Q: What does DD-PBE0 give for the N_O defect in a-Ga-Zn-O (Ga/Zn = 1/5) (at an O site originally bonded to Ga at 1.82 Å, Zn at 1.96 Å, Zn at 2.02 Å, Zn at 2.38 Å) (remark: a learned potential made the glass; not checked against measurements, and a related check on crystals missed; one site in one model)?
A: The transition level below conduction band (+1/-1) is 1.63 eV and the transition level above valence band (+1/-1) is 1.91 eV.

Task: estimate the DFT (r2SCAN) result for an O atom (bonded to 3 In and 1 Ga; 3.69 Å from the defect) at an O vacancy holding one H (charge +1; as H on metal; the missing O was bonded to 1 In and 2 Zn; nearest metals Zn at 1.8 Å, In at 2.2 Å, Zn at 2.3 Å, In at 2.8 Å and Ga at 3.1 Å) in amorphous InGaZnO4 (cooled at 270 K/ps) (remark: such values missed their lab check; a learned potential made the glass; includes a lasting rearrangement of the glass).
Answer: quadrupole coupling C_Q of ¹⁷O 2.15 MHz and field-gradient asymmetry η 0.51

Task: estimate the DFT (PBEsol) result for anatase TiO2 with 4 Al for Ti and 4 Ta for Ti in 8 formula units (lowest arrangement found, stress-free, space group P2/c, the ideal anatase cell's axes a ≤ b, single domain at 0 K and fixed strain) (remark: the same calculation in r2SCAN+rVV10 missed its lab check).
Answer: lowest principal static permittivity 12.5, middle principal static permittivity 13.5 and highest principal static permittivity 14.7

Q: What does r2SCAN on r2SCAN+rVV10 geometries give for an N atom (bonded to 2 H and C, and to Al of the surface) of intact adsorbed tBuNH2 on bare NiAl(110) (coverage 1.08 per nm²)?
A: The Bader charge of N (ground state) is -1.34 e, the Bader charge of N (with the core hole, counting its charge) is -1.35 e and the adsorbate's gain of Bader electrons with the core hole (which overstates the charge transfer) is 0.37.